| Formula | Case | Functional | Remark | Result |
|---|---|---|---|---|
| single gas-phase pair of neutral Ru and Pd atoms | spin-polarized (unrestricted), lowest state found | scalar-relativistic r2SCAN | - | net number of unpaired spins (1.5 Å apart) 2; net number of unpaired spins (1.6 Å apart) 2; net number of unpaired spins (1.8 Å apart) 4; net number of unpaired spins (2 Å apart) 4; net number of unpaired spins (2.2 Å apart) 4 |
| single gas-phase pair of neutral C and Pb atoms | spin-polarized (unrestricted), lowest state found | scalar-relativistic Hartree-Fock | unlike r2SCAN's | net number of unpaired spins (1.6 Å apart) 2 |
| single gas-phase pair of neutral Sr and Sn atoms | spin-polarized (unrestricted), lowest state found | scalar-relativistic LDA | unlike r2SCAN's | net number of unpaired spins (0.7 Å apart) 0.00 |
| an isolated pair of neutral Co and Re atoms | lowest electronic state found, spin-unrestricted | scalar-relativistic MP2 | unlike r2SCAN's | net number of unpaired spins (1.2 Å apart) 4; net number of unpaired spins (1.5 Å apart) 0.00; net number of unpaired spins (1.8 Å apart) 2 |
| single gas-phase pair of neutral Si and La atoms | spin-polarized (unrestricted), lowest state found | scalar-relativistic r2SCAN | - | net number of unpaired spins (0.35 Å apart) 1; net number of unpaired spins (0.4 Å apart) 1; net number of unpaired spins (0.45 Å apart) 3; net number of unpaired spins (0.5 Å apart) 3; net number of unpaired spins (0.6 Å apart) 1; net number of unpaired spins (0.7 Å apart) 3 |
| single gas-phase pair of neutral K and Au atoms | spin-polarized (unrestricted), lowest state found | scalar-relativistic r2SCAN | - | net number of unpaired spins (1.3 Å apart) 0.00; net number of unpaired spins (1.4 Å apart) 0.00; net number of unpaired spins (1.5 Å apart) 0.00; net number of unpaired spins (1.6 Å apart) 0.00; net number of unpaired spins (1.8 Å apart) 0.00; net number of unpaired spins (2 Å apart) 0.00 |
| free pair of neutral magnesium atoms | spin-polarized (unrestricted), lowest state found | scalar-relativistic LDA | unlike r2SCAN's | net number of unpaired spins (2 Å apart) 0.00 |
| single gas-phase pair of neutral Ne and Cl atoms | spin-polarized (unrestricted), lowest state found | scalar-relativistic Hartree-Fock | unlike r2SCAN's | net number of unpaired spins (0.125 Å apart) 1; net number of unpaired spins (0.15 Å apart) 1; net number of unpaired spins (0.2 Å apart) 1; net number of unpaired spins (0.35 Å apart) 3; net number of unpaired spins (0.4 Å apart) 3 |
| single gas-phase pair of neutral Ba and Lu atoms | spin-polarized (unrestricted), lowest state found | scalar-relativistic r2SCAN | - | net number of unpaired spins (1.8 Å apart) 3; net number of unpaired spins (2 Å apart) 3; net number of unpaired spins (2.2 Å apart) 3; net number of unpaired spins (2.4 Å apart) 3; net number of unpaired spins (2.6 Å apart) 3; net number of unpaired spins (2.8 Å apart) 3 |
| single gas-phase pair of neutral Mg and Fe atoms | spin-polarized (unrestricted), lowest state found | scalar-relativistic ωB97M-V | unlike r2SCAN's | net number of unpaired spins (1 Å apart) 0.00 |
| an isolated pair of neutral H and Sn atoms | lowest electronic state found, spin-unrestricted | scalar-relativistic CCSD(T) | unlike r2SCAN's | net number of unpaired spins (0.8 Å apart) 1 |
| single gas-phase pair of neutral N and Re atoms | spin-polarized (unrestricted), lowest state found | scalar-relativistic r2SCAN | - | net number of unpaired spins (0.5 Å apart) 0.00; net number of unpaired spins (0.6 Å apart) 0.00; net number of unpaired spins (0.7 Å apart) 0.00; net number of unpaired spins (0.8 Å apart) 0.00; net number of unpaired spins (0.9 Å apart) 2; net number of unpaired spins (1 Å apart) 2 |
| single gas-phase pair of neutral Be and Ne atoms | spin-polarized (unrestricted), lowest state found | scalar-relativistic r2SCAN | - | net number of unpaired spins (2 Å apart) 0.00; net number of unpaired spins (2.2 Å apart) 0.00; net number of unpaired spins (2.4 Å apart) 0.00; net number of unpaired spins (2.6 Å apart) 0.00; net number of unpaired spins (2.8 Å apart) 0.00; net number of unpaired spins (3 Å apart) 0.00 |
| single gas-phase pair of neutral Mg and Bi atoms | spin-polarized (unrestricted), lowest state found | scalar-relativistic r2SCAN | - | net number of unpaired spins (2 Å apart) 1; net number of unpaired spins (2.2 Å apart) 1; net number of unpaired spins (2.4 Å apart) 1; net number of unpaired spins (2.6 Å apart) 3 |
| single gas-phase pair of neutral Li and Ba atoms | spin-polarized (unrestricted), lowest state found | scalar-relativistic LDA | unlike r2SCAN's | net number of unpaired spins (0.5 Å apart) 1; net number of unpaired spins (2.4 Å apart) 1 |
| single gas-phase pair of neutral B and Au atoms | spin-polarized (unrestricted), lowest state found | scalar-relativistic r2SCAN | - | net number of unpaired spins (0.2 Å apart) 2; net number of unpaired spins (0.25 Å apart) 2; net number of unpaired spins (0.3 Å apart) 2; net number of unpaired spins (0.35 Å apart) 2; net number of unpaired spins (0.4 Å apart) 2; net number of unpaired spins (0.45 Å apart) 2 |